DFT results

When TiFeO$_4$ (space group I-4m2) is calculated with PBEsol+DMFT, the long-time d-shell moment in the paramagnet (maximum over sites) is 3.686 Bohr magnetons and the largest equal-time local magnetic moment of any d shell is 3.861 Bohr magnetons.
When Ba$_4$MnNi$_3$As$_4$N$_2$ (space group P1) is calculated with PBEsol+DMFT, the long-time d-shell moment in the paramagnet (maximum over sites) is 2.469 Bohr magnetons and the largest equal-time local magnetic moment of any d shell is 2.974 Bohr magnetons.
When MnGeCl4 (space group C2/m) is calculated with PBEsol+DMFT, the long-time d-shell moment in the paramagnet (maximum over sites) is 4.870 Bohr magnetons and the largest equal-time local magnetic moment of any d shell is 4.883 Bohr magnetons.
When a neutral Zn-on-Ni antisite in NiZnAs (space group P4/nmm) (24-atom cell) is calculated with PBEsol+DMFT, the long-time d-shell moment in the paramagnet (maximum over sites) is 0.054 Bohr magnetons and the largest equal-time local magnetic moment of any d shell is 0.941 Bohr magnetons.
When a substitutional P impurity at the Ru site in rutile RuO$_2$ (25% P) is calculated with PBEsol+DMFT, the long-time d-shell moment in the paramagnet (maximum over sites) is 0.276 Bohr magnetons and the largest equal-time local magnetic moment of any d shell is 1.498 Bohr magnetons.
We ran PBEsol+DMFT on a substitutional Al impurity at the Co site (site 2 of 2) in Co$_2$Si (space group Pnma) (1 in 16) and found that its long-time d-shell moment in the paramagnet (maximum over sites) is 0.273 Bohr magnetons and its largest equal-time local magnetic moment of any d shell is 1.400 Bohr magnetons.
When CrAl (space group Pnma) is calculated with PBEsol+DMFT, the long-time d-shell moment in the paramagnet (maximum over sites) is 0.180 Bohr magnetons and the largest equal-time local magnetic moment of any d shell is 2.003 Bohr magnetons.
We ran PBEsol+DMFT on a substitutional Fe impurity at the Co site in HCoOCl (space group P6$_3$mc) (5.56% Fe) and found that its long-time d-shell moment in the paramagnet (maximum over sites) is 3.863 Bohr magnetons and its largest equal-time local magnetic moment of any d shell is 3.880 Bohr magnetons.
We ran PBEsol+DMFT on a substitutional H impurity at the O site in scheelite-type SrMoO$_4$ (space group I4$_1$/a) (6.25% H) and found that its long-time d-shell moment in the paramagnet (maximum over sites) is 0.885 Bohr magnetons and its largest equal-time local magnetic moment of any d shell is 1.695 Bohr magnetons.
When Rb$_2$NiBr$_4$Cl$_2$ (space group I4/mmm) is calculated with PBEsol+DMFT, the long-time d-shell moment in the paramagnet (maximum over sites) is 0.000 Bohr magnetons and the largest equal-time local magnetic moment of any d shell is 1.131 Bohr magnetons.
When a neutral Ni vacancy (site 1 of 5) in LaScNi10 (space group Pmmm) (24-atom cell) is calculated with PBEsol+DMFT, the long-time d-shell moment in the paramagnet (maximum over sites) is 0.228 Bohr magnetons and the largest equal-time local magnetic moment of any d shell is 1.029 Bohr magnetons.
We ran PBEsol+DMFT on FeNi$_2$ (space group P-62m) and found that its long-time d-shell moment in the paramagnet (maximum over sites) is 2.302 Bohr magnetons and its largest equal-time local magnetic moment of any d shell is 2.616 Bohr magnetons.
When a substitutional Cr impurity at the Ga site in alpha-AgGaO$_2$ (space group R-3m) (25% Cr) is calculated with PBEsol+DMFT, the long-time d-shell moment in the paramagnet (maximum over sites) is 2.941 Bohr magnetons and the largest equal-time local magnetic moment of any d shell is 3.076 Bohr magnetons.
When Ta5Ni (space group Cmmm) is calculated with PBEsol+DMFT, the long-time d-shell moment in the paramagnet (maximum over sites) is 0.098 Bohr magnetons, the largest equal-time local magnetic moment of any d shell is 1.080 Bohr magnetons and the ratio of the quasiparticle effective mass to the band mass is 1.057.
We ran PBEsol+DMFT on Pb substituting for In in ScInMnSe3 (space group Cmcm) (1 in 6) (remark: not the ground state) and found that its long-time d-shell moment in the paramagnet (maximum over sites) is 4.088 Bohr magnetons and its largest equal-time local magnetic moment of any d shell is 4.169 Bohr magnetons.
When a neutral Cr-site vacancy in CrGe$_2$F$_6$ (space group P-1) (36-atom cell) is calculated with PBEsol+DMFT, the long-time d-shell moment in the paramagnet (maximum over sites) is 3.941 Bohr magnetons and the largest equal-time local magnetic moment of any d shell is 3.973 Bohr magnetons.
We ran PBEsol+DMFT on the (001) surface of Mn2Co (space group I41/amd) (5.2 Å film) (remark: not the ground state) and found that its long-time d-shell moment in the paramagnet (maximum over sites) is 2.982 Bohr magnetons and its largest equal-time local magnetic moment of any d shell is 3.312 Bohr magnetons.
When Cu substituting for Ni in HfNi2Si2 (space group I4/mmm) (25% Cu) is calculated with PBEsol+DMFT, the long-time d-shell moment in the paramagnet (maximum over sites) is 0.045 Bohr magnetons and the largest equal-time local magnetic moment of any d shell is 0.954 Bohr magnetons.
When a neutral S vacancy (site 1 of 2) in TlFeS2 (space group C2/m) (32-atom cell) is calculated with PBEsol+DMFT, the long-time d-shell moment in the paramagnet (maximum over sites) is 2.728 Bohr magnetons and the largest equal-time local magnetic moment of any d shell is 2.932 Bohr magnetons.
When CrIn$_2$Se$_2$S$_2$ (space group Imma) is calculated with PBEsol+DMFT, the long-time d-shell moment in the paramagnet (maximum over sites) is 3.596 Bohr magnetons and the largest equal-time local magnetic moment of any d shell is 3.771 Bohr magnetons.
When Hf$_2$PtPdGe$_2$ (space group Cm) is calculated with PBEsol+DMFT, the long-time d-shell moment in the paramagnet (maximum over sites) is 0.022 Bohr magnetons and the largest equal-time local magnetic moment of any d shell is 0.847 Bohr magnetons.
When Ti3W5O16 (space group P1) is calculated with PBEsol+DMFT, the long-time d-shell moment in the paramagnet (maximum over sites) is 0.172 Bohr magnetons and the largest equal-time local magnetic moment of any d shell is 1.238 Bohr magnetons.
When CoNi$_2$Ga$_3$ (space group P4/mmm) is calculated with PBEsol+DMFT, the long-time d-shell moment in the paramagnet (maximum over sites) is 0.221 Bohr magnetons and the largest equal-time local magnetic moment of any d shell is 1.386 Bohr magnetons.
When the (100) surface of BaFeRhP2 (space group I-4m2) (5.8 Å film) is calculated with PBEsol+DMFT, the long-time d-shell moment in the paramagnet (maximum over sites) is 1.820 Bohr magnetons and the largest equal-time local magnetic moment of any d shell is 2.252 Bohr magnetons.